Relaxed structures from a DFT study of randomly placed Ru atoms on W sites in W (Im-3m); 12.0 per 100 lattice sites

They can include metastable forms, forms that only their symmetry keeps from distorting, and reference structures, such as a clean host or a free molecule. Many lattices were held, and may come from another functional. Learned potentials proposed many of the starting structures, and made any amorphous part.

A periodic cell (24 Ru and 176 W atoms), relaxed in PBEsol with the lattice free:
200
Lattice="-3.1319 -6.2619 -12.5043 3.1328 -12.5308 6.2554 -14.0784 -1.5648 4.685" pbc="T T T"
W -4.698 -7.837 -10.963
W -6.255 -9.399 -9.382
W -3.132 -9.403 -9.395
W -6.251 -6.262 -9.385
W -3.133 -6.247 -9.375
Ru -1.696 -14.116 -7.875
W -7.793 -10.979 -7.829
W -4.684 -10.988 -7.814
W -1.573 -10.981 -7.827
Ru -1.602 -7.899 -7.846
W -14.064 -7.841 -7.817
W -10.965 -7.818 -7.823
W -7.812 -7.831 -7.818
W -4.667 -7.842 -7.82
W -4.685 -4.703 -7.819
Ru -12.497 -12.52 -6.429
W -9.422 -12.547 -6.282
W -6.273 -12.521 -6.266
W -6.274 -9.399 -6.256
W -12.554 -6.271 -6.279
W -6.298 -15.675 -6.239
W -3.137 -15.676 -6.236
W -3.082 -12.508 -6.233
W -15.645 -9.367 -6.238
W -12.503 -9.412 -6.23
Ru -9.373 -9.395 -6.243
W -3.131 -9.391 -6.24
W -9.397 -6.292 -6.246
W -6.244 -6.268 -6.246
W -3.093 -6.246 -6.207
W -7.787 -17.257 -4.661
W -4.689 -17.231 -4.684
W -1.528 -17.232 -4.695
W -14.086 -14.104 -4.653
W -10.989 -14.079 -4.66
W -7.817 -14.071 -4.713
W -4.695 -14.092 -4.724
W -1.584 -14.113 -4.726
W -14.064 -10.974 -4.685
W -10.963 -10.971 -4.666
W -7.825 -10.966 -4.69
W -4.697 -10.96 -4.686
W -1.582 -10.949 -4.695
W -14.063 -7.836 -4.657
W -10.965 -7.826 -4.676
W -7.81 -7.813 -4.673
W -4.675 -7.826 -4.694
W -1.502 -7.839 -4.732
W -7.815 -4.701 -4.695
W -4.697 -4.691 -4.697
W -1.593 -4.668 -4.697
Ru -9.373 -15.669 -3.263
W -9.417 -18.766 -3.154
W -9.393 -12.559 -3.154
W -12.526 -12.523 -3.165
W -15.653 -6.292 -3.173
W -6.261 -18.807 -3.12
W -12.531 -15.688 -3.132
W -6.279 -15.659 -3.12
W -3.14 -15.664 -3.126
W -0.011 -15.621 -3.131
W -6.239 -12.529 -3.124
W -3.088 -12.522 -3.117
Ru 0.008 -12.54 -3.138
W -0.028 -9.467 -3.144
W -12.555 -9.402 -3.08
W -9.405 -9.395 -3.144
W -6.269 -9.391 -3.13
W -3.134 -9.361 -3.122
W -6.229 -6.25 -3.106
W -12.501 -6.249 -3.148
W -9.374 -6.241 -3.116
W -3.15 -3.162 -3.135
W -6.289 -3.101 -3.125
Ru -3.128 -6.279 -3.019
W -10.936 -17.192 -1.572
W -4.694 -17.232 -1.56
W -14.107 -17.148 -1.587
W -10.991 -14.082 -1.552
W -7.837 -14.094 -1.569
W -4.698 -14.097 -1.574
W -1.575 -14.11 -1.57
W -14.072 -10.983 -1.564
W -10.957 -10.961 -1.566
W -7.831 -10.963 -1.566
W -4.691 -10.959 -1.561
W -1.567 -10.945 -1.556
W -10.981 -7.828 -1.558
W -7.836 -7.83 -1.555
W -4.709 -7.849 -1.554
W -1.5 -7.846 -1.585
Ru -14.053 -7.744 -1.564
W -14.07 -4.709 -1.564
W -7.819 -4.696 -1.551
W -4.707 -4.68 -1.559
W -1.53 -4.647 -1.577
Ru -1.576 -1.548 -1.581
W -7.819 -17.235 -1.547
Ru -14.036 -14.052 -1.475
W -10.964 -4.709 -1.549
Ru -12.523 -18.794 -0.094
Ru 0.017 -12.527 -0.119
Ru -3.098 -6.276 -0.099
W -12.496 -15.724 -0.012
W -9.383 -15.661 -0.034
W -6.257 -15.671 0.019
W -3.126 -15.657 0.009
W 0.023 -15.639 -0.007
W -12.499 -12.493 0.01
W -9.39 -12.532 -0.014
W -6.239 -12.53 0.018
W -3.09 -12.516 0.019
W -9.423 -9.401 -0.006
W -6.265 -9.4 0.016
W -3.107 -9.364 -0.003
W 0.044 -9.416 0.004
W -12.509 -6.3 0.018
W -9.376 -6.251 0.034
W -6.237 -6.263 0.029
W -0.022 -6.273 -0.009
W -3.128 -3.177 -0.003
W -9.395 -3.095 -0.024
W -6.261 -3.12 0.003
W 0.009 -3.145 0.001
W -0.027 -0.015 0.007
Ru -12.494 -9.444 0.119
W -14.126 -7.811 1.528
W -14.061 -4.702 1.548
W -10.936 -17.237 1.57
W -7.819 -17.237 1.558
W -10.984 -14.09 1.561
W -7.831 -14.089 1.553
W -4.687 -14.083 1.553
W -1.551 -14.11 1.558
W 1.567 -14.098 1.596
W -10.909 -10.961 1.612
W -7.817 -10.96 1.571
W 1.554 -10.97 1.581
W -4.693 -10.949 1.557
W -1.573 -10.949 1.557
W -10.923 -7.798 1.571
W -7.817 -7.844 1.561
W -4.692 -7.828 1.565
W -1.548 -7.845 1.591
W -10.942 -4.682 1.572
W -7.82 -4.692 1.562
W -4.709 -4.696 1.566
W -1.562 -4.696 1.553
W -7.827 -1.578 1.562
W -4.692 -1.573 1.559
Ru -12.559 -9.389 2.988
W -12.485 -15.68 3.121
W -9.359 -15.659 3.118
Ru -6.262 -15.654 3.127
W -12.486 -12.467 3.107
W -9.36 -12.544 3.12
W -0.037 -12.523 3.084
W -9.404 -9.358 3.119
W -3.129 -9.415 3.118
W 0.021 -9.413 3.101
W -12.472 -6.276 3.124
W -3.165 -6.259 3.069
W -0.014 -6.233 3.098
W -12.549 -3.105 3.129
W -9.389 -3.149 3.124
W -6.227 -12.537 3.161
Ru -3.127 -12.542 3.154
W -6.259 -9.394 3.176
Ru -9.291 -6.256 3.238
Ru -6.421 -6.275 3.18
W -6.258 -3.15 3.153
W -10.971 -14.078 4.681
W -7.839 -14.083 4.7
W -4.684 -14.098 4.716
W -1.529 -14.093 4.698
Ru -10.915 -10.963 4.742
W -7.871 -10.965 4.682
W 1.586 -10.967 4.694
W -4.679 -10.939 4.676
W -1.535 -10.919 4.697
W -10.974 -7.899 4.708
W -7.805 -7.9 4.713
W -4.634 -7.825 4.678
Ru -1.499 -7.825 4.693
W -10.967 -4.686 4.687
W -7.804 -4.649 4.72
W -3.139 -12.529 6.226
W -0.013 -12.529 6.245
W -12.526 -9.388 6.244
W -12.465 -6.262 6.237
W -9.387 -15.666 6.254
W -9.359 -12.535 6.282
Ru -6.243 -12.392 6.263
W -9.353 -9.352 6.278
Ru -6.242 -9.488 6.36
W -10.943 -14.077 7.787
W -7.818 -14.1 7.825
W -10.935 -10.959 7.773
W -7.882 -10.979 7.816
Ru -9.42 -12.543 9.548

A periodic cell (24 Ru and 176 W atoms), relaxed in PBEsol with the lattice free:
200
Lattice="0.0015 -6.252 -12.5175 -12.5176 -6.2585 3.1341 -6.2591 12.519 -6.2655" pbc="T T T"
Ru -7.831 4.704 -17.234
W -15.649 0.036 -15.652
W -12.545 3.158 -15.665
W -12.516 0.021 -15.646
W -9.405 3.126 -15.618
W -6.223 3.127 -15.631
W -6.251 6.277 -15.612
W -10.947 -1.561 -14.118
W -4.691 -1.559 -14.069
W -17.251 -1.547 -14.094
W -14.073 -1.548 -14.102
W -7.83 -1.549 -14.084
W -17.224 1.563 -14.079
W -14.077 1.574 -14.084
W -10.964 1.57 -14.098
W -7.823 1.577 -14.1
W -4.707 1.557 -14.075
W -7.835 4.718 -14.144
W -4.71 4.7 -14.101
W -10.964 4.754 -14.092
W -15.637 3.137 -12.555
W -15.637 -6.223 -12.52
W -12.523 -6.237 -12.504
Ru -15.62 -3.122 -12.542
W -12.529 -3.12 -12.521
W -9.38 -3.124 -12.495
W -6.264 -3.147 -12.524
W -3.13 -3.127 -12.526
W -15.642 -0.02 -12.521
W -12.519 0.006 -12.517
W -9.398 0.038 -12.527
W -6.261 0.003 -12.509
W -3.127 0.01 -12.52
W -12.493 3.144 -12.527
Ru -9.4 3.157 -12.52
W -6.291 3.161 -12.522
W -9.359 6.235 -12.513
Ru -6.278 6.272 -12.507
W -6.254 9.358 -12.516
W -10.955 -7.798 -10.998
W -10.941 -4.699 -10.966
W -7.814 -4.713 -10.96
W -1.561 -4.708 -10.961
W -10.946 -1.549 -10.967
W -7.813 -1.529 -10.967
W -17.222 1.585 -10.965
W -14.087 1.568 -10.961
W -10.95 1.569 -10.961
W -7.806 1.564 -10.952
W -4.673 1.571 -10.954
W -4.659 4.676 -10.957
W -14.076 -7.808 -10.945
W -7.801 -7.8 -10.941
W -4.671 -7.82 -10.944
W -14.075 -4.68 -10.903
W -4.679 -4.673 -10.905
W -14.072 -1.557 -10.915
W -4.684 -1.571 -10.915
W -14.087 4.712 -10.926
W -10.975 4.725 -10.923
W -7.819 4.693 -10.936
W -7.838 7.833 -10.948
W -15.68 -3.117 -9.45
W -12.487 -9.379 -9.394
Ru -9.394 -9.373 -9.435
W -12.499 -6.26 -9.383
W -9.378 -6.246 -9.385
W -6.266 -6.216 -9.413
W -3.139 -6.248 -9.383
W -12.445 -3.124 -9.409
Ru -9.311 -3.113 -9.388
Ru -6.472 -3.102 -9.431
W -3.15 -3.136 -9.433
W -15.68 0.011 -9.404
W -12.518 0.004 -9.383
W -9.378 -0.026 -9.377
W -3.142 0.003 -9.391
W -15.644 3.139 -9.399
W -12.51 3.125 -9.415
W -9.388 3.126 -9.42
W -6.262 3.12 -9.387
W -3.143 3.121 -9.381
W -12.522 6.326 -9.415
W -9.386 6.261 -9.372
W -6.259 6.257 -9.413
W -6.261 9.389 -9.404
W -6.256 -0.035 -9.344
W -14.08 -7.794 -7.806
W -10.96 -7.8 -7.819
W -7.816 -7.795 -7.808
W -10.962 -4.688 -7.825
W -7.78 -4.687 -7.783
Ru -14.091 -4.566 -7.842
Ru -4.665 -4.601 -7.781
W -1.613 -4.649 -7.838
Ru -14.089 -1.655 -7.827
Ru -4.579 -1.738 -7.836
Ru -1.628 -1.588 -7.818
W -10.966 -1.548 -7.799
W -4.691 1.536 -7.836
W -17.196 1.572 -7.819
W -14.082 1.551 -7.834
W -10.964 1.595 -7.829
W -7.841 1.573 -7.836
W -17.182 4.708 -7.828
Ru -14.007 4.693 -7.826
Ru -11.085 4.671 -7.813
W -7.855 4.68 -7.829
W -4.705 4.685 -7.822
W -10.962 7.782 -7.824
W -7.824 7.839 -7.841
W -4.704 7.82 -7.826
W -7.792 -1.539 -7.74
W -12.514 -9.39 -6.259
W -12.519 -6.254 -6.259
W -9.384 -6.255 -6.256
W -6.248 -6.247 -6.253
W -9.393 -3.138 -6.273
W -15.652 0.003 -6.267
W -12.511 -0.001 -6.259
W -9.386 0.018 -6.268
W -3.189 -0.007 -6.265
Ru -6.207 0.052 -6.265
W -12.529 3.097 -6.253
W -3.121 3.123 -6.256
W -9.382 3.167 -6.267
W -6.281 6.243 -6.27
W -15.65 6.289 -6.251
Ru -9.28 6.308 -6.258
W -9.411 9.362 -6.269
W -6.256 9.371 -6.271
W -12.487 -3.136 -6.235
W -6.283 -3.088 -6.231
W -3.129 -3.141 -6.206
W -15.644 3.144 -6.25
W -6.261 3.101 -6.237
W -12.45 6.291 -6.246
W -10.979 -7.818 -4.685
W -14.091 -4.717 -4.716
W -10.962 -4.696 -4.702
W -4.7 -4.683 -4.725
W -7.835 -4.634 -4.698
W -14.066 -1.581 -4.715
W -10.904 -1.561 -4.653
W -4.734 -1.565 -4.716
W -1.569 -1.556 -4.705
Ru -7.891 -1.523 -4.719
W -7.82 1.513 -4.708
W -14.084 1.561 -4.705
W -10.932 1.576 -4.688
W -4.672 1.564 -4.674
W -17.205 4.698 -4.696
W -14.057 4.702 -4.726
Ru -11.009 4.665 -4.722
W -7.857 4.679 -4.701
W -4.693 4.697 -4.7
W -14.06 7.816 -4.701
W -10.959 7.817 -4.691
W -4.712 7.818 -4.699
W -7.824 7.866 -4.68
W -12.518 0.001 -3.154
W -9.374 6.262 -3.155
W -12.53 -6.261 -3.131
W -9.394 -6.225 -3.128
W -12.47 -3.144 -3.127
W -3.164 -3.134 -3.116
W -15.649 0.004 -3.134
W -9.373 0.001 -3.119
W -6.253 -0.011 -3.121
W -3.143 0 -3.137
W -15.642 3.141 -3.108
W -12.515 3.121 -3.127
W -9.352 3.121 -3.121
Ru -6.263 3.106 -3.125
W -3.131 3.142 -3.133
W -6.256 6.229 -3.144
Ru -9.291 -3.233 -3.043
Ru -6.273 -3.136 -3.048
W -14.071 -4.693 -1.569
W -10.941 -4.651 -1.558
W -14.06 -1.566 -1.569
W -7.885 -1.561 -1.626
W -4.679 -1.567 -1.567
Ru -11.002 -1.456 -1.578
W -14.069 1.545 -1.568
W -10.949 1.559 -1.564
W -7.841 1.55 -1.572
W -4.686 1.567 -1.552
W -1.564 1.561 -1.563
W -7.795 -4.771 -1.538
W -1.566 -1.565 -1.548
W -12.524 -6.266 -0.003
Ru -9.321 -3.166 0.033
W -12.492 -3.138 0
W -6.283 -3.087 -0.019
W -9.349 -0.033 0.014
Ru -6.258 -0.009 -0.041
W -3.167 0.002 -0.004
W -0.007 0.005 -0.001
W -10.965 -4.691 1.558

A periodic cell (24 Ru and 176 W atoms), relaxed in PBEsol with the lattice free:
200
Lattice="-0.0018 12.5206 6.2558 0.0002 6.2618 -12.5145 -15.6386 0.0016 0.001" pbc="T T T"
W -4.687 7.816 -10.969
Ru -7.949 7.72 -10.919
W -10.955 7.827 -10.916
W -1.546 7.828 -10.94
Ru -14.106 7.862 -10.91
Ru -6.24 9.382 -9.497
W -9.396 6.244 -9.388
W -0.014 6.242 -9.371
W -12.523 6.261 -9.444
W -6.244 6.308 -9.391
W -3.134 6.262 -9.382
W -12.475 9.429 -9.376
W -3.171 9.392 -9.391
W -0.027 9.402 -9.39
W -9.32 9.453 -9.4
W -12.491 12.52 -9.366
Ru -9.441 12.5 -9.392
W -14.067 4.715 -7.833
W -10.951 4.696 -7.806
W -7.821 4.72 -7.829
W -4.692 4.7 -7.819
W -1.575 4.723 -7.82
W -14.056 7.837 -7.846
Ru -10.934 7.795 -7.842
W -7.84 7.837 -7.844
W -1.564 7.849 -7.798
W -4.694 7.852 -7.805
W -10.915 10.908 -7.816
W -14.098 10.961 -7.841
W -7.775 10.998 -7.815
Ru -4.663 11.033 -7.774
W -1.604 10.992 -7.809
Ru -1.595 14.001 -7.842
W -14.095 14.104 -7.783
W -10.933 14.1 -7.786
Ru -7.737 14.138 -7.796
W -4.671 14.11 -7.836
Ru -12.488 12.449 -6.374
W -12.544 3.145 -6.253
W -9.392 3.139 -6.263
W -3.089 3.143 -6.271
W -15.632 6.224 -6.263
W -12.524 6.268 -6.269
W -9.378 6.26 -6.253
W -6.249 6.266 -6.26
W -15.624 9.416 -6.276
W -12.516 9.417 -6.259
W -9.374 9.413 -6.27
W -6.266 9.392 -6.297
W -9.415 12.518 -6.294
W -12.528 15.65 -6.279
W -9.411 15.654 -6.263
W -0.048 15.666 -6.301
W -15.623 18.771 -6.258
W -3.122 18.77 -6.25
W -3.129 6.259 -6.223
W -3.149 9.4 -6.249
W -15.592 12.517 -6.242
W -6.26 12.535 -6.24
W -3.116 12.58 -6.242
W -6.214 15.672 -6.243
Ru -3.146 15.67 -6.146
W -4.712 4.646 -4.704
W -14.084 4.713 -4.677
W -10.951 4.701 -4.695
W -7.814 4.687 -4.687
W -1.581 4.721 -4.686
W -14.099 7.842 -4.7
W -10.95 7.84 -4.724
W -7.805 7.827 -4.697
W -4.659 7.818 -4.662
Ru -1.516 7.907 -4.745
W -4.683 10.94 -4.697
W -1.563 10.946 -4.706
W -14.082 10.972 -4.684
W -10.945 10.982 -4.68
W -7.812 10.973 -4.712
Ru -13.988 14.13 -4.659
W -7.857 14.097 -4.713
W -4.713 14.065 -4.68
W -1.51 14.076 -4.705
W -14.089 17.213 -4.706
W -10.945 17.19 -4.665
W -7.816 17.232 -4.712
W -4.697 17.241 -4.706
W -1.542 17.226 -4.682
Ru -11.031 14.136 -4.566
W -0.01 3.127 -3.166
W -6.256 9.403 -3.16
W -12.524 12.49 -3.182
W -12.514 3.123 -3.129
W -9.373 3.123 -3.129
W -6.257 3.103 -3.088
W -3.126 3.163 -3.106
W -6.213 6.242 -3.129
Ru -3.103 6.201 -3.142
W -12.514 6.267 -3.13
W -9.37 6.263 -3.129
W -0.03 6.254 -3.129
W -12.513 9.396 -3.135
W -9.374 9.393 -3.134
W -3.139 9.351 -3.09
W -0.012 9.392 -3.099
W -15.637 12.511 -3.123
W -9.379 12.51 -3.146
W -6.261 12.525 -3.122
W -3.131 12.505 -3.136
W -3.124 15.644 -3.147
W -0.014 15.645 -3.12
W -12.539 15.711 -3.122
W -9.365 15.662 -3.143
W -6.248 15.666 -3.136
W -4.67 1.504 -1.619
W -1.572 1.546 -1.559
W -10.931 1.578 -1.564
W -14.078 4.684 -1.56
W -10.947 4.7 -1.566
W -7.824 4.709 -1.562
W -4.703 4.704 -1.561
W -14.093 7.823 -1.56
W -10.943 7.834 -1.572
W -7.79 7.826 -1.555
W -1.6 7.814 -1.587
W -7.81 10.949 -1.563
W -14.074 10.957 -1.552
W -10.944 10.98 -1.566
W -1.564 10.95 -1.584
W -14.027 14.077 -1.608
Ru -10.967 14.104 -1.645
W -7.848 14.089 -1.572
W -1.559 14.084 -1.574
W -14.079 1.56 -1.534
W -7.834 1.587 -1.497
W -1.561 4.685 -1.538
Ru -4.793 7.849 -1.526
W -4.696 10.928 -1.549
W -4.696 14.077 -1.536
W -6.253 0.033 -0.02
W -12.504 3.088 0
W -9.361 3.143 0.013
W -3.164 3.137 0.004
W -0.022 3.133 -0.024
W -12.509 6.245 0.004
W -6.272 6.21 0.024
W -9.38 6.264 0.021
W -3.14 6.29 -0.044
W -0.018 6.263 0
W -12.524 9.393 0.003
W -9.377 9.383 -0.002
W -6.229 9.404 0.016
W -0.027 9.396 0.026
W -12.509 12.524 -0.006
W -9.371 12.517 0.004
W -6.259 12.514 0.032
W -3.123 12.48 -0.015
W -0.005 12.539 0.003
Ru -15.622 15.641 -0.02
W -6.27 15.65 -0.012
Ru -6.219 3.127 0.077
Ru -3.062 9.409 0.062
W -7.807 4.681 1.549
W -10.941 14.091 1.535
Ru -4.625 14.104 1.545
W -14.072 4.666 1.56
W -10.949 4.675 1.558
W -4.673 4.724 1.591
W -1.57 4.688 1.577
W -14.074 7.799 1.578
W -10.955 7.831 1.569
W -7.811 7.821 1.591
W -4.699 7.842 1.55
W -1.559 7.791 1.584
W -7.831 10.935 1.568
W -14.076 10.96 1.564
W -10.949 10.958 1.562
W -4.716 11.008 1.61
W -1.595 10.987 1.577
W -14.077 14.077 1.571
W -7.797 14.096 1.559
W -1.598 14.089 1.573
W -6.289 6.239 3.115
W -15.624 6.283 3.137
W -3.151 6.275 3.077
W -12.532 9.386 3.136
W -9.379 9.354 3.124
W -6.23 9.406 3.107
W -3.088 9.373 3.101
Ru -15.633 9.456 3.073
W -15.635 12.513 3.139
W -9.365 12.507 3.132
W -3.127 12.51 3.127
W -12.504 12.509 3.154
Ru -6.38 12.559 3.151
Ru -4.644 10.931 4.64
W -14.105 10.948 4.702
W -10.931 10.933 4.673
W -7.774 10.927 4.704
W -1.62 10.908 4.698
Ru -12.46 12.459 6.219
W -9.42 12.493 6.225
